Calculated properties

1. rhombohedral Ca$_{3}$Bi$_{2}$Te$_{6}$ (R$\bar{3}$m, rhombohedral): r2SCAN+rVV10 isochoric specific heat at 298 K 0.205 J/(g K)